Computed values

DFT-r2SCAN run on Li8GeO6 in R-3 finished: calculated band gap = 4.95 eV